Crystal; System; Functional; Remark; Result
Ni + Pd system (two neutral atoms in free space); lowest-energy electronic solution found, vs. two non-interacting atoms; scalar-relativistic r2SCAN; not checked against measurements; "interaction energy at a separation of 0.7 Å 571.3 eV; interaction energy at a separation of 0.8 Å 332.0 eV; interaction energy at a separation of 0.9 Å 201.5 eV; interaction energy at a separation of 1 Å 124.6 eV; interaction energy at a separation of 1.1 Å 77.19 eV; interaction energy at a separation of 1.2 Å 47.46 eV"
an isolated pair of neutral Cr and Ag atoms; lowest electronic state found, relative to the separate atoms; scalar-relativistic Hartree-Fock; not checked against measurements; "interaction energy at a separation of 0.25 Å 11474.3 eV; interaction energy at a separation of 0.3 Å 7403.2 eV; interaction energy at a separation of 0.35 Å 4976.4 eV; interaction energy at a separation of 0.4 Å 3472.8 eV; interaction energy at a separation of 0.45 Å 2496.3 eV; interaction energy at a separation of 0.5 Å 1845.4 eV"
Mn + Se system (two neutral atoms in free space); lowest-energy electronic solution found, vs. two non-interacting atoms; scalar-relativistic ωB97M-V; not checked against measurements; "interaction energy at a separation of 1.2 Å 43.13 eV; interaction energy at a separation of 1.3 Å 27.10 eV; interaction energy at a separation of 1.4 Å 16.54 eV; interaction energy at a separation of 1.5 Å 9.711 eV; interaction energy at a separation of 1.6 Å 5.072 eV; interaction energy at a separation of 1.8 Å 0.063 eV"
isolated neutral Os–Os atom pair; lowest-energy electronic solution found, vs. two non-interacting atoms; scalar-relativistic PBE0; not checked against measurements; "interaction energy at a separation of 0.45 Å 7588.4 eV; interaction energy at a separation of 0.5 Å 5328.3 eV; interaction energy at a separation of 0.6 Å 2691.5 eV; interaction energy at a separation of 0.7 Å 1469.4 eV; interaction energy at a separation of 0.8 Å 837.0 eV; interaction energy at a separation of 0.9 Å 489.1 eV"
Ru + Tl system (two neutral atoms in free space); lowest-energy electronic solution found, vs. two non-interacting atoms; scalar-relativistic PBE0; not checked against measurements; "interaction energy at a separation of 0.9 Å 458.2 eV; interaction energy at a separation of 1 Å 287.9 eV"
an isolated pair of neutral Si and Cu atoms; lowest electronic state found, relative to the separate atoms; scalar-relativistic r2SCAN; not checked against measurements; "interaction energy at a separation of 0.5 Å 789.4 eV; interaction energy at a separation of 0.6 Å 457.9 eV; interaction energy at a separation of 0.7 Å 268.6 eV; interaction energy at a separation of 0.8 Å 153.3 eV; interaction energy at a separation of 0.9 Å 89.32 eV; interaction energy at a separation of 1 Å 53.57 eV"
Se + Ba system (two neutral atoms in free space); lowest-energy electronic solution found, vs. two non-interacting atoms; scalar-relativistic LDA; not checked against measurements; "interaction energy at a separation of 2.2 Å -3.085 eV; interaction energy at a separation of 2.4 Å -4.534 eV"
Li + Hf system (two neutral atoms in free space); lowest-energy electronic solution found, vs. two non-interacting atoms; scalar-relativistic ωB97M-V; not checked against measurements; "interaction energy at a separation of 0.125 Å 9118.0 eV; interaction energy at a separation of 0.15 Å 6518.7 eV; interaction energy at a separation of 0.2 Å 3609.2 eV; interaction energy at a separation of 0.25 Å 2181.0 eV; interaction energy at a separation of 0.3 Å 1416.6 eV; interaction energy at a separation of 0.35 Å 966.9 eV"
Ne + Ca system (two neutral atoms in free space); lowest-energy electronic solution found, vs. two non-interacting atoms; scalar-relativistic r2SCAN; not checked against measurements; "interaction energy at a separation of 2.6 Å 0.209 eV; interaction energy at a separation of 2.8 Å 0.154 eV; interaction energy at a separation of 3 Å 0.113 eV; interaction energy at a separation of 3.25 Å 0.073 eV; interaction energy at a separation of 3.5 Å 0.043 eV"
C + Ni system (two neutral atoms in free space); lowest-energy electronic solution found, vs. two non-interacting atoms; scalar-relativistic PBE0; not checked against measurements; "interaction energy at a separation of 0.8 Å 50.53 eV; interaction energy at a separation of 0.9 Å 27.50 eV; interaction energy at a separation of 1 Å 14.45 eV; interaction energy at a separation of 1.1 Å 6.678 eV; interaction energy at a separation of 1.2 Å 1.985 eV; interaction energy at a separation of 1.3 Å -0.819 eV"
Al + Tl system (two neutral atoms in free space); lowest-energy electronic solution found, vs. two non-interacting atoms; scalar-relativistic Hartree-Fock; "not checked against measurements; lacks spin-orbit coupling, which matters here"; "interaction energy at a separation of 1.6 Å 12.17 eV; interaction energy at a separation of 1.8 Å 5.517 eV; interaction energy at a separation of 2 Å 2.233 eV; interaction energy at a separation of 2.2 Å 0.665 eV; interaction energy at a separation of 2.4 Å -0.020 eV"
an isolated pair of neutral C and Os atoms; lowest electronic state found, relative to the separate atoms; scalar-relativistic ωB97M-V; not checked against measurements; "interaction energy at a separation of 0.5 Å 692.2 eV; interaction energy at a separation of 0.6 Å 383.0 eV; interaction energy at a separation of 0.7 Å 217.4 eV"
N + As system (two neutral atoms in free space); lowest-energy electronic solution found, vs. two non-interacting atoms; scalar-relativistic Hartree-Fock; not checked against measurements; "interaction energy at a separation of 0.125 Å 10923.9 eV; interaction energy at a separation of 0.15 Å 7861.2 eV; interaction energy at a separation of 0.2 Å 4480.6 eV; interaction energy at a separation of 0.25 Å 2836.6 eV; interaction energy at a separation of 0.3 Å 1936.4 eV; interaction energy at a separation of 0.35 Å 1330.7 eV"
Si + Mo system (two neutral atoms in free space); lowest-energy electronic solution found, vs. two non-interacting atoms; scalar-relativistic MP2; not checked against measurements; interaction energy at a separation of 2.2 Å -1.495 eV
Se + I system (two neutral atoms in free space); lowest-energy electronic solution found, vs. two non-interacting atoms; scalar-relativistic MP2; not checked against measurements; "interaction energy at a separation of 1.4 Å 42.60 eV; interaction energy at a separation of 1.5 Å 27.70 eV; interaction energy at a separation of 1.6 Å 17.40 eV; interaction energy at a separation of 1.8 Å 5.567 eV; interaction energy at a separation of 2 Å 0.359 eV; interaction energy at a separation of 2.2 Å -1.642 eV"
Li + As system (two neutral atoms in free space); lowest-energy electronic solution found, vs. two non-interacting atoms; scalar-relativistic r2SCAN; not checked against measurements; "interaction energy at a separation of 0.8 Å 49.71 eV; interaction energy at a separation of 0.9 Å 31.90 eV; interaction energy at a separation of 1 Å 21.29 eV; interaction energy at a separation of 1.1 Å 14.67 eV; interaction energy at a separation of 1.2 Å 10.32 eV; interaction energy at a separation of 1.3 Å 7.344 eV"
Kr + La system (two neutral atoms in free space); lowest-energy electronic solution found, vs. two non-interacting atoms; scalar-relativistic Hartree-Fock; not checked against measurements; "interaction energy at a separation of 0.8 Å 604.2 eV; interaction energy at a separation of 0.9 Å 390.6 eV; interaction energy at a separation of 1 Å 265.5 eV; interaction energy at a separation of 1.1 Å 186.0 eV; interaction energy at a separation of 1.2 Å 132.2 eV; interaction energy at a separation of 1.3 Å 94.45 eV"
isolated neutral Rh–Rh atom pair; lowest-energy electronic solution found, vs. two non-interacting atoms; scalar-relativistic PBE0; not checked against measurements; "interaction energy at a separation of 0.8 Å 549.1 eV; interaction energy at a separation of 0.9 Å 320.6 eV; interaction energy at a separation of 1 Å 191.7 eV; interaction energy at a separation of 1.1 Å 116.2 eV; interaction energy at a separation of 1.2 Å 70.91 eV; interaction energy at a separation of 1.3 Å 43.27 eV"
Zn + Pt system (two neutral atoms in free space); lowest-energy electronic solution found, vs. two non-interacting atoms; scalar-relativistic CCSD(T); "not checked against measurements; lacks spin-orbit coupling, which matters here"; "interaction energy at a separation of 1.6 Å 9.076 eV; interaction energy at a separation of 1.8 Å 1.852 eV; interaction energy at a separation of 2 Å -0.804 eV"
V + Co system (two neutral atoms in free space); lowest-energy electronic solution found, vs. two non-interacting atoms; scalar-relativistic CCSD(T); not checked against measurements; interaction energy at a separation of 1.8 Å 0.064 eV
an isolated pair of neutral He and Fe atoms; lowest electronic state found, relative to the separate atoms; scalar-relativistic ωB97M-V; not checked against measurements; "interaction energy at a separation of 1.2 Å 4.191 eV; interaction energy at a separation of 1.3 Å 2.981 eV; interaction energy at a separation of 1.4 Å 2.288 eV; interaction energy at a separation of 1.5 Å 1.694 eV; interaction energy at a separation of 1.6 Å 1.315 eV; interaction energy at a separation of 1.8 Å 0.875 eV"
N + Au system (two neutral atoms in free space); lowest-energy electronic solution found, vs. two non-interacting atoms; scalar-relativistic CCSD(T); not checked against measurements; "interaction energy at a separation of 0.2 Å 8665.1 eV; interaction energy at a separation of 0.25 Å 5357.7 eV; interaction energy at a separation of 0.3 Å 3494.0 eV; interaction energy at a separation of 0.35 Å 2345.7 eV; interaction energy at a separation of 0.4 Å 1630.8 eV; interaction energy at a separation of 0.45 Å 1170.4 eV"
an isolated pair of neutral Si and Nb atoms; lowest electronic state found, relative to the separate atoms; scalar-relativistic CCSD(T); not checked against measurements; interaction energy at a separation of 2 Å -2.106 eV
an isolated pair of neutral Mg and Hf atoms; lowest electronic state found, relative to the separate atoms; scalar-relativistic CCSD(T); "not checked against measurements; lacks spin-orbit coupling, which matters here; less sure, as one determinant describes the pair poorly"; "interaction energy at a separation of 2.4 Å 0.710 eV; interaction energy at a separation of 2.6 Å 0.496 eV"